First-principles data

We ran r²SCAN on AuLi₃Se₂ (R3̄c, #167) and found that its clamped-ion dielectric permittivity ε(∞) is 5.90. We ran r²SCAN on wurtzite-stannite ZnAg₂GeS₄ and found that its clamped-ion dielectric permittivity ε(∞) is 6.37. When TlKO (R3m, #160) is calculated with r²SCAN, the clamped-ion dielectric permittivity ε(∞) is 5.13. When CdSbS3 (P-1) is calculated with r²SCAN, the clamped-ion dielectric permittivity ε(∞) is 9.71.